Crystal & Functional & Remark & G_ads (harmonic), 10 Pa, 200 °C [eV] & G_ads (harmonic), 10 Pa, 300 °C [eV] & G_ads (harmonic), 10 Pa, 400 °C [eV] \\
\hline
HI adsorbed on the Al-terminated θ-CuAl₂(001) surface & r2SCAN+rVV10//rev-vdW-DF2 & the same calculation in rev-vdW-DF2 missed its lab check on binding energies; some starts fell apart, so it may be short-lived & 0.73 & 0.94 & 1.15 \\
HF(ads) on Ir(111) & r2SCAN+rVV10//rev-vdW-DF2 & the same calculation in rev-vdW-DF2 missed its lab check on binding energies & 0.66 & 0.84 & 1.01 \\
Cl(ads) on tetragonal MoSi₂(112), Si-terminated & rev-vdW-DF2 & this method missed its lab check on binding energies & -2.80 & -2.60 & -2.40 \\
CO2 adsorbed on Co/Si-terminated CoSi2(110) & rev-vdW-DF2 & this method missed its lab check on binding energies & 0.53 & 0.78 & 1.03 \\
CO₂(ads) on Mo(110) & RPBE//rev-vdW-DF2 & the same calculation in rev-vdW-DF2 missed its lab check on binding energies & 0.60 & 0.85 & 1.10 \\
CH₃N(CH₃)CH₂C(CH₃)O adsorbed on Ni-terminated δ-Ni₂Si(100) (axes b < a < c) & optB88-vdW//rev-vdW-DF2 & the same calculation in rev-vdW-DF2 missed its lab check on binding energies & -0.47 & -0.15 & 0.16 \\
CH₂CHCHCH₂(ads) on Ru(0001) & r2SCAN+rVV10//rev-vdW-DF2 & the same calculation in rev-vdW-DF2 missed its lab check on binding energies & -1.60 & -1.32 & -1.04 \\
CH₃(ads) on Rh(111) & optB88-vdW//rev-vdW-DF2 & the same calculation in rev-vdW-DF2 missed its lab check on binding energies & -0.80 & -0.55 & -0.31 \\
HF on Si-terminated C54-TiSi₂(111) & r2SCAN+rVV10//rev-vdW-DF2 & the same calculation in rev-vdW-DF2 missed its lab check on binding energies & 0.69 & 0.88 & 1.06 \\
WOCl3 adsorbed on Si-terminated tetragonal WSi2(112) & rev-vdW-DF2 & this method missed its lab check on binding energies; the surface itself rearranges; some starts fell apart, so it may be short-lived & -1.50 & -1.19 & -0.87 \\
SiH3F adsorbed on Ni/Si-terminated NiSi(111) & r2SCAN+rVV10//rev-vdW-DF2 & the same calculation in rev-vdW-DF2 missed its lab check on binding energies & 0.73 & 0.94 & 1.14 \\
adsorbed Al(CH₂CHCH₂)(C₂H₅)₂ on Al/Ir-terminated IrAl(110) & rev-vdW-DF2 & this method missed its lab check on binding energies & -1.33 & -1.00 & -0.67 \\